DFT results

At the PET-OMat-S (machine-learned potential) level, TaNi2 [Fd-3m] (remark: without LO-TO splitting) shows a highest Γ-point phonon frequency of 392 cm-1.